Computed values

| Crystal | Method | Remark | Thermochemical onset at 0 K [eV] |
|---|---|---|---|
| gas-phase dissociative electron attachment e⁻ + In(OEt) → In⁻ + OEt | CCSD(T)//ωB97X-D3(BJ) | not checked against measurements; an atom's spin-orbit lowering may be too small; a structure keeps a stray imaginary mode | 3.17 |